Calculated properties

HSEsol+SOC run on Bi2RuFeLa6 [R3m] (remark: doubtful: the cell and its end members may not have kept one structure) finished: energy of mixing from La3FeBi and La3RuBi in the R3m structure = -1.086 meV/atom